DFT results

## Ti2BO (space group Cmcm)
r2SCAN results
remark: the magnetic order is undecided
maximum on-site magnetic moment: 0.30 μ_B
volume magnetization μ_0M: 0.00 T
Fermi-level spin polarization magnitude: 0.00 %
energy gain of the FM state over the most stable alternative spin configuration: -1 meV per magnetic atom

## CdZn3Ni4Pd2Pt2O16 (space group No. 5)
r2SCAN+U results
maximum on-site magnetic moment: 1.68 μ_B
volume magnetization μ_0M: 0.00 T
energy gain of the FM state over the most stable alternative spin configuration: -3 meV per magnetic atom

## Sr3FeVReO9 (space group P4mm)
r2SCAN results
maximum on-site magnetic moment: 3.71 μ_B
volume magnetization μ_0M: 0.00 T
Fermi-level spin polarization magnitude: 0.00 %
energy gain of the FM state over the most stable alternative spin configuration: -61 meV per magnetic atom

## Fe14GaAl (space group Cmmm)
r2SCAN results
maximum on-site magnetic moment: 2.85 μ_B
volume magnetization μ_0M: 2.20 T
Fermi-level spin polarization magnitude: 38 %
energy gain of the FM state over the most stable alternative spin configuration: 53 meV per magnetic atom

## Gd3Ni2TaO9 (space group P21/c)
r2SCAN+U results
remark: the magnetic order is undecided
maximum on-site magnetic moment: 6.85 μ_B
volume magnetization μ_0M: 0.00 T
energy gain of the FM state over the most stable alternative spin configuration: -22 meV per magnetic atom

## Ti4N3 (space group No. 221)
r2SCAN results
maximum on-site magnetic moment: 0.24 μ_B
volume magnetization μ_0M: 0.19 T
Fermi-level spin polarization magnitude: 19 %
energy gain of the FM state over the most stable alternative spin configuration: 6 meV per magnetic atom

## Na3V5O12 (space group No. 230)
r2SCAN+U results
maximum on-site magnetic moment: 1.48 μ_B
volume magnetization μ_0M: 0.20 T
energy gain of the FM state over the most stable alternative spin configuration: 4 meV per magnetic atom

## ZrCoB4 (space group No. 65)
r2SCAN results
remark: the magnetic order is undecided
maximum on-site magnetic moment: 0.31 μ_B
volume magnetization μ_0M: 0.08 T
Fermi-level spin polarization magnitude: 11 %
energy gain of the FM state over the most stable alternative spin configuration: -2 meV per magnetic atom

## W3O6(P2O7) (space group No. 62)
r2SCAN+rVV10 results
maximum on-site magnetic moment: 0.14 μ_B
volume magnetization μ_0M: 0.03 T
Fermi-level spin polarization magnitude: 36 %
energy gain of the FM state over the most stable alternative spin configuration: 5 meV per magnetic atom

## La3RuON4 (space group No. 127)
r2SCAN+rVV10 results
remark: the magnetic order is undecided
maximum on-site magnetic moment: 0.42 μ_B
volume magnetization μ_0M: 0.00 T
Fermi-level spin polarization magnitude: 0.00 %
energy gain of the FM state over the most stable alternative spin configuration: -2 meV per magnetic atom

## Ba2CuWO6 (space group No. 139)
r2SCAN+U results
maximum on-site magnetic moment: 0.73 μ_B
volume magnetization μ_0M: 0.00 T
energy gain of the FM state over the most stable alternative spin configuration: -21 meV per magnetic atom

## Sr4Ir6O19 (space group No. 197)
r2SCAN results
maximum on-site magnetic moment: 0.51 μ_B
volume magnetization μ_0M: 0.00 T
Fermi-level spin polarization magnitude: 0.00 %
energy gain of the FM state over the most stable alternative spin configuration: -19 meV per magnetic atom

## Co4PtGa5 (space group P4/mmm)
r2SCAN results
maximum on-site magnetic moment: 0.94 μ_B
volume magnetization μ_0M: 0.00 T
Fermi-level spin polarization magnitude: 0.00 %

## Mg3CrV2F12 (space group No. 2)
r2SCAN results
maximum on-site magnetic moment: 3.08 μ_B
volume magnetization μ_0M: 0.00 T
energy gain of the FM state over the most stable alternative spin configuration: -27 meV per magnetic atom

## Pr8Ni4O17 (space group No. 5)
r2SCAN+U results
remark: 4f moments left out; the magnetic order is undecided
maximum on-site magnetic moment: 1.53 μ_B
volume magnetization μ_0M: 0.19 T
energy gain of the FM state over the most stable alternative spin configuration: -1 meV per magnetic atom

## Nb15Si4N21 (space group No. 187)
r2SCAN results
remark: the magnetic order is undecided
maximum on-site magnetic moment: 0.12 μ_B
volume magnetization μ_0M: 0.04 T
Fermi-level spin polarization magnitude: 19 %